{"formula": "K2VCl3F", "sg": "Immm", "case": "spins ferromagnetic", "xc": "r2SCAN", "volume [Å³/atom]": 23}